Q: What does r²SCAN give for As2 Cd2 O8 Sr1 (space group R-3) (remark: doubtful)?
A: The harmonic average of the effective mass of holes over crystal directions is 4.096 m0.

Q: What does SCAN give for Hg2 Mg1 S1 Se2 (space group Cmc2$_{1}$)?
A: The harmonic average of the effective mass of holes over crystal directions is 0.233 m0.

Task: estimate the r2SCAN-L result for Li4OCl2 (space group I4/mmm).
Answer: harmonic average of the effective mass of holes over crystal directions 2.038 m0

Q: What does r²SCAN give for Al1 C1 O1 Y1 (space group R-3m)?
A: The harmonic average of the effective mass of holes over crystal directions is 0.407 m0.

Q: What does r2SCAN+D4+SOC give for F8 Mg1 Sb2 (space group C2/m)?
A: The harmonic average of the effective mass of holes over crystal directions is 3.216 m0.

Q: What does GGA-PBEsol give for Ba3SrH4N4 (space group Imm2)?
A: The harmonic average of the effective mass of holes over crystal directions is 0.805 m0, the shear modulus (VRH average) is 15.02 GPa, the Young's modulus (Voigt–Reuss–Hill average) is 40.22 GPa, the highest phonon frequency at q = 0 for the cell used in the calculation is 3175 cm⁻¹, the mixing energy relative to SrHN and BaHN in the Cmcm structure is 10.10 meV/atom and the Hill-averaged Poisson ratio is 0.339.

Q: What does r²SCAN give for Cs2PbZnF6 (space group Fm-3m)?
A: The harmonic average of the effective mass of holes over crystal directions is 0.874 m0.

Q: What does vdW-DF-cx give for Al1 As2 In2 P1 (space group Cm)?
A: The harmonic average of the effective mass of holes over crystal directions is 0.127 m0.

Q: What does rMGGAC give for magnesium gallium selenide (MgGa$_{2}$Se$_{4}$) (space group P-42m) (remark: doubtful: the run may have ended in a false, metastable or unconverged electronic or spin state)?
A: The harmonic average of the effective mass of holes over crystal directions is 0.965 m0.

Task: estimate the GGA-PBEsol result for Al2 N5 Sc2 Y1 (space group R-3m).
Answer: harmonic average of the effective mass of holes over crystal directions 0.445 m0, shear modulus (VRH average) 134.3 GPa, Young's modulus (Voigt–Reuss–Hill average) 333.0 GPa, C$_{11}$ 406.6 GPa and C$_{12}$ 130.1 GPa

Q: What does LDA give for Ca3 Se1 Te2 (space group P-3m1)?
A: The harmonic average of the effective mass of holes over crystal directions is 0.338 m0.

Q: What does r2SCAN-L give for As1 Cd1 Lu1 S1 (space group R3m)?
A: The harmonic average of the effective mass of holes over crystal directions is 1.325 m0.